First-principles data

Calculations on AlCrO3 (R-3) (transition: Néel) with r2SCAN linear response, mean field yield a mean-field Néel temperature T_N from linear-response theory of 430 K.
Calculations on BaCrTe2 (Cmcm) (transition: Néel) with r2SCAN linear response, mean field yield a mean-field Néel temperature T_N from linear-response theory of 504 K.
Calculations on chalcopyrite AgFeSe2 (I-42d) (transition: Néel) with r2SCAN linear response yield a mean-field Néel temperature T_N from linear-response theory of 1165 K, a Curie-Weiss temperature from linear response of -1162 K, a spin-wave bandwidth (linear response) of 148 meV and a spin-wave velocity (linear response) of 61.9 km/s.
With r2SCAN linear response, we obtain for Mn3SeS2 (I4/mmm) (transition: Néel) a mean-field Néel temperature T_N from linear-response theory of 223 K, a Curie-Weiss temperature from linear response of -442 K, a spin-wave bandwidth (linear response) of 31 meV and a spin-wave velocity (linear response) of 14.2 km/s.